Crystal, Space group, Case, Method, Remark, Result
Ta3Te, "Pm-3n, No. 223", -, PET-MAD-S 1.6 (machine-learned potential), -, volume 18.2 Å³ per atom
Ni3Cd, P63/mmc, -, PBEsol+DMFT, -, computed band gap 0.00 eV
HfTaW2Si2, "Fmm2, No. 42", -, r²SCAN, -, lattice constant a 5.057 Å; lattice constant b 8.725 Å; lattice constant c 8.492 Å; density 13.88 g/cm³; mean distance to the nearest neighbour 2.581 Å; mean distance from Ta to its 15 nearest neighbours 2.990 Å
PdPtNi2Ge2, "P4mm, No. 99", 1 + 1 superlattice, r2SCAN-L, doubtful: it includes the strain energy of another functional's geometry, energy of formation -0.37 eV per atom
MnSeS, "P-3m1, No. 164", 2 + 2 superlattice, HSE06, -, largest spin moment on one atom 3.626 μB
PbZnSeTe, -, "freestanding sheet, two layers, turned 180°, Se over a hollow", rVV10, doubtful, ionization potential 5.37 eV
NbRuO4, "Cmmm, No. 65", 1 + 1 superlattice, WC, -, computed band gap 0.00 eV
Ir2CoNi, "I-4m2, No. 119", -, PBEsol+DMFT, -, largest lasting moment of a d shell in the paramagnet 0.388 μB; largest instantaneous moment of a d shell 1.536 μB; mass enhancement of the quasiparticles 1.409